{"formula": "Sc2MgPd4In", "sg": "P4/mmm", "xc": "r2SCAN", "electrons per atom (filled shells, In 5p)": 2.5, "band centre from the Fermi level (filled shells, In 5p) [eV]": -2.99}
{"formula": "Sr2AuSn", "sg": "P4/mmm", "xc": "r2SCAN", "electrons per atom (filled shells, Au 5d)": 9.9, "band centre from the Fermi level (filled shells, Au 5d) [eV]": -4.54, "electrons per atom (filled shells, Sn 5s)": 1.8, "band centre from the Fermi level (filled shells, Sn 5s) [eV]": -6.86, "electrons per atom (filled shells, Sn 5p)": 3.5, "band centre from the Fermi level (filled shells, Sn 5p) [eV]": -1.50}
{"formula": "TlCeCr2O8", "sg": "C2/m", "xc": "r2SCAN+U", "electrons per atom (filled shells, Ce 4f)": 1.2, "band centre from the valence band top (filled shells, Ce 4f) [eV]": -0.29, "electrons per atom (filled shells, Cr 3d)": 3.9, "band centre from the valence band top (filled shells, Cr 3d) [eV]": -6.14, "electrons per atom (filled shells, O 2p)": 4.6, "band centre from the valence band top (filled shells, O 2p) [eV]": -4.56}
{"formula": "Zr3TeBr7", "sg": "P3m1", "xc": "r2SCAN+rVV10", "electrons per atom (filled shells, Zr 4d)": 2.8, "electrons per atom (filled shells, Te 5s)": 1.8, "band centre from the valence band top (filled shells, Te 5s) [eV]": -10.93, "electrons per atom (filled shells, Te 5p)": 4.3, "band centre from the valence band top (filled shells, Te 5p) [eV]": -2.34, "electrons per atom (filled shells, Br 4p)": 5.3}
{"formula": "BiScWO6", "sg": "P-31c", "xc": "r2SCAN", "electrons per atom (filled shells, W 5d)": 3.0, "band centre from the valence band top (filled shells, W 5d) [eV]": -5.33, "electrons per atom (filled shells, O 2p)": 4.9, "band centre from the valence band top (filled shells, O 2p) [eV]": -3.40}
{"formula": "CsIn7S9", "sg": "Pmmn", "xc": "r2SCAN+rVV10", "electrons per atom (filled shells, Cs 5p)": 6.0, "band centre from the valence band top (filled shells, Cs 5p) [eV]": -8.01, "electrons per atom (filled shells, In 5s)": 1.0, "band centre from the valence band top (filled shells, In 5s) [eV]": -5.32, "electrons per atom (filled shells, In 5p)": 1.6, "electrons per atom (filled shells, S 3p)": 4.7}
{"formula": "BaNi2As2", "sg": "C2/c", "xc": "r2SCAN", "electrons per atom (filled shells, Ba 5p)": 6.0, "band centre from the Fermi level (filled shells, Ba 5p) [eV]": -13.55, "electrons per atom (filled shells, Ni 3d)": 8.9, "band centre from the Fermi level (filled shells, Ni 3d) [eV]": -2.10, "electrons per atom (filled shells, As 4s)": 1.7, "band centre from the Fermi level (filled shells, As 4s) [eV]": -11.42}
{"formula": "orthorhombic lithium ditellurite", "xc": "r2SCAN", "electrons per atom (filled shells, Te 5s)": 1.3, "band centre from the valence band top (filled shells, Te 5s) [eV]": -8.21, "electrons per atom (filled shells, Te 5p)": 2.0, "band centre from the valence band top (filled shells, Te 5p) [eV]": -4.19, "electrons per atom (filled shells, O 2p)": 5.1, "band centre from the valence band top (filled shells, O 2p) [eV]": -2.57}
{"formula": "Ca2Ni3CuGe4", "sg": "P-4m2", "xc": "r2SCAN", "electrons per atom (filled shells, Ni 3d)": 8.9, "band centre from the Fermi level (filled shells, Ni 3d) [eV]": -2.04, "electrons per atom (filled shells, Cu 3d)": 9.7, "band centre from the Fermi level (filled shells, Cu 3d) [eV]": -3.52, "electrons per atom (filled shells, Ge 4s)": 1.6, "band centre from the Fermi level (filled shells, Ge 4s) [eV]": -8.91}
{"formula": "Y12Fe2In3", "sg": "I4/mmm", "xc": "r2SCAN", "electrons per atom (filled shells, Y 4d)": 2.0, "band centre from the Fermi level (filled shells, Y 4d) [eV]": -1.38, "electrons per atom (filled shells, Fe 3d)": 6.8, "band centre from the Fermi level (filled shells, Fe 3d) [eV]": -2.35, "electrons per atom (filled shells, In 5s)": 1.2, "band centre from the Fermi level (filled shells, In 5s) [eV]": -5.73}
{"formula": "C12H18N2Zn", "sg": "P-1", "xc": "r2SCAN+rVV10", "electrons per atom (filled shells, C 2p)": 2.9, "band centre from the valence band top (filled shells, C 2p) [eV]": -5.04}
{"formula": "Li6CuF12", "sg": "R-3", "xc": "r2SCAN", "electrons per atom (filled shells, Cu 3d)": 8.5, "band centre from the Fermi level (filled shells, Cu 3d) [eV]": -5.26, "electrons per atom (filled shells, F 2p)": 5.6, "band centre from the Fermi level (filled shells, F 2p) [eV]": -1.75}
{"formula": "CsHgCo2Br8", "sg": "R-3", "xc": "r2SCAN+U+rVV10", "electrons per atom (filled shells, Br 4p)": 5.5, "band centre from the Fermi level (filled shells, Br 4p) [eV]": -1.56}
{"formula": "ScMnAl", "sg": "Amm2", "xc": "r2SCAN", "electrons per atom (filled shells, Sc 3d)": 1.9, "band centre from the Fermi level (filled shells, Sc 3d) [eV]": -1.45, "electrons per atom (filled shells, Mn 3d)": 5.6, "band centre from the Fermi level (filled shells, Mn 3d) [eV]": -2.84, "electrons per atom (filled shells, Al 3p)": 2.7, "band centre from the Fermi level (filled shells, Al 3p) [eV]": -2.90}
{"formula": "RhPd3Sb2", "sg": "Ibam", "xc": "r2SCAN", "electrons per atom (filled shells, Rh 4d)": 8.5, "band centre from the Fermi level (filled shells, Rh 4d) [eV]": -2.99, "electrons per atom (filled shells, Pd 4d)": 9.4, "band centre from the Fermi level (filled shells, Pd 4d) [eV]": -3.32, "electrons per atom (filled shells, Sb 5s)": 1.6, "band centre from the Fermi level (filled shells, Sb 5s) [eV]": -10.40}
{"formula": "NiIr4CuGa2", "sg": "P4/mmm", "xc": "r2SCAN", "electrons per atom (filled shells, Ga 4s)": 1.2, "band centre from the Fermi level (filled shells, Ga 4s) [eV]": -7.88, "electrons per atom (filled shells, Ga 4p)": 2.4, "band centre from the Fermi level (filled shells, Ga 4p) [eV]": -4.68}
{"formula": "Sr6MgGa2", "sg": "Immm", "xc": "r2SCAN", "electrons per atom (filled shells, Ga 4s)": 1.6, "band centre from the Fermi level (filled shells, Ga 4s) [eV]": -5.57, "electrons per atom (filled shells, Ga 4p)": 3.4, "band centre from the Fermi level (filled shells, Ga 4p) [eV]": -1.00}
{"formula": "C8H24Cu5N34", "sg": "P-1", "xc": "r2SCAN+rVV10", "electrons per atom (filled shells, H 1s)": 0.7, "band centre from the valence band top (filled shells, H 1s) [eV]": -5.99}
{"formula": "BaSn6Bi2", "sg": "C2/m", "xc": "r2SCAN+rVV10", "electrons per atom (filled shells, Ba 5p)": 6.0, "band centre from the Fermi level (filled shells, Ba 5p) [eV]": -14.08, "electrons per atom (filled shells, Sn 5s)": 1.6, "band centre from the Fermi level (filled shells, Sn 5s) [eV]": -7.10, "electrons per atom (filled shells, Sn 5p)": 2.6, "band centre from the Fermi level (filled shells, Sn 5p) [eV]": -2.98}
{"formula": "YNiGaAl3", "sg": "Cmcm", "xc": "r2SCAN", "electrons per atom (filled shells, Y 4d)": 2.4, "band centre from the Fermi level (filled shells, Y 4d) [eV]": -2.54, "electrons per atom (filled shells, Ni 3d)": 8.9, "band centre from the Fermi level (filled shells, Ni 3d) [eV]": -2.52, "electrons per atom (filled shells, Ga 4s)": 1.1, "band centre from the Fermi level (filled shells, Ga 4s) [eV]": -6.56}
{"formula": "Sr5Mo2N7", "sg": "P-1", "xc": "r2SCAN", "electrons per atom (filled shells, Mo 4d)": 4.0, "band centre from the valence band top (filled shells, Mo 4d) [eV]": -4.17, "electrons per atom (filled shells, N 2p)": 4.4, "band centre from the valence band top (filled shells, N 2p) [eV]": -2.87}
{"formula": "CsHg5Cl11", "sg": "C2/m", "xc": "r2SCAN+rVV10", "electrons per atom (filled shells, Cs 5p)": 6.0, "band centre from the valence band top (filled shells, Cs 5p) [eV]": -5.81, "electrons per atom (filled shells, Hg 5d)": 9.9, "band centre from the valence band top (filled shells, Hg 5d) [eV]": -5.29, "electrons per atom (filled shells, Cl 3p)": 5.6, "band centre from the valence band top (filled shells, Cl 3p) [eV]": -1.53}
{"formula": "FePd15Sn4", "sg": "P4/mmm", "xc": "r2SCAN", "electrons per atom (filled shells, Fe 3d)": 6.3, "band centre from the Fermi level (filled shells, Fe 3d) [eV]": -4.17, "electrons per atom (filled shells, Pd 4d)": 9.4, "band centre from the Fermi level (filled shells, Pd 4d) [eV]": -2.78, "electrons per atom (filled shells, Sn 5s)": 1.4, "band centre from the Fermi level (filled shells, Sn 5s) [eV]": -7.60}
{"formula": "Ga-1212 Sr2EuCu2GaO7", "xc": "r2SCAN+U", "electrons per atom (filled shells, Ga 4s)": 0.5, "band centre from the valence band top (filled shells, Ga 4s) [eV]": -5.59, "electrons per atom (filled shells, Ga 4p)": 0.8, "band centre from the valence band top (filled shells, Ga 4p) [eV]": -3.22, "electrons per atom (filled shells, O 2p)": 5.1, "band centre from the valence band top (filled shells, O 2p) [eV]": -2.43}